{"compound": "Si3Ge2Sn(0 1 0)", "space_group": "Cm", "system": "6.0-Å-thick slab passivated with hydrogen", "method": "HSE06 hybrid DFT", "computed direct band gap [eV]": 1.961, "γ (relative to bulk and molecular H2) [J m-2]": 0.187}
{"compound": "Rh4Co", "space_group": "R-3m", "method": "DFT (PBEsol)", "remark": "without LO-TO splitting", "highest optical phonon frequency at Γ [cm^-1]": 274}
{"compound": "Cs2TaI6", "space_group": "Fm-3m", "method": "DFT-LDA", "remark": "doubtful: it includes the strain energy of another functional's geometry", "formation energy [eV per atom]": -1.3}
{"compound": "Bi2IBr5", "space_group": "P1", "method": "rVV10", "cell volume per atom [Å³/atom]": 37}
{"compound": "CaTi2Ga4", "space_group": "I4/mmm", "method": "DFT (PBEsol)", "N(E) within ~0.4 eV of EF [states/eV per atom]": 0.727, "G_VRH [GPa]": 54.00, "Hill Young's modulus EH [GPa]": 134.9, "C11 [GPa]": 148.6, "C12 [GPa]": 69.13, "C13 [GPa]": 66.20}
{"compound": "YCuAs2(1 0 0)", "space_group": "I4/mmm", "system": "slab thickness = 3.9 Å", "method": "r2SCAN meta-GGA", "N(E) within ~0.2 eV of EF [states/eV per atom]": 0.294}
{"compound": "AlGaPSb", "space_group": "Pm", "method": "vdW-DF2", "G_VRH [GPa]": 32.64, "Hill Young's modulus EH [GPa]": 79.76, "frequency of the highest optical mode at Γ in the computed cell [cm^-1]": 381.9, "mixing energy relative to Ga2PSb and Al2PSb in the Pmn21 structure [meV/atom]": 2.682, "νH": 0.222, "empirically predicted hardness HV [GPa]": 4.929}
{"compound": "Sc2NiGa", "system": "(110) thin film, ca. 9 Å thick, in the ordered crystal's own setting", "method": "HSE06 hybrid DFT", "work function Φ [eV]": 3.7}